We ran r2SCAN+rVV10 on Cs2VTe3 in Cmcm, orthorhombic and found that its distance to the next valence band of its spin is 0.00 eV.
We ran r2SCAN+rVV10 on C5H18CeClO10 in P-1, triclinic and found that its distance to the next valence band of its spin is 0.01 eV.